At the PBEsol level, a neutral vanadium vacancy in divanadium hydride (V2H) (I41/amd) (24 atoms/cell) shows a DOS near E_F (about ±0.4 eV) of 0.766 states/eV per atom.
At the PBE level, Ge substituting for As in Ag3AsO4 (P-43n) (1 in 4) (remark: doubtful) shows a DOS near E_F (about ±0.4 eV) of 0.221 states/eV per atom.
According to PBEsol, tetratantalum hafnium pentacarbide (HfTa4C5) (C2/m) has a DOS near E_F (about ±0.4 eV) of 0.282 states/eV per atom.
According to r²SCAN+D3(BJ)-ATM, neutral antisite tin on the germanium sublattice (site 2 of 4) in ordered Sn0.2Ge0.8 (C2/m) (30 atoms/cell) has a DOS near E_F (about ±0.4 eV) of 0.032 states/eV per atom.
According to PBE, a substitutional zirconium impurity at the titanium site in TiNiSi2 (P4/mmm) (12.5% Zr doping) has a DOS near E_F (about ±0.4 eV) of 0.501 states/eV per atom.
At the RPBE level, a substitutional arsenic impurity at the silicon site (site 2 of 3) in CSi7 (R3) (sublattice concentration 1/28) shows a DOS near E_F (about ±0.4 eV) of 0.208 states/eV per atom.
At the PBE level, HfWO4 (Pc) shows a DOS near E_F (about ±0.4 eV) of 0.339 states/eV per atom.
According to LDA, KFe2As2 (I4/mmm) has a DOS near E_F (about ±0.4 eV) of 0.788 states/eV per atom, a spin polarisation in the vicinity of the Fermi level of -56.84 % and a highest spin magnetic moment among all atomic sites of 0.923 μB.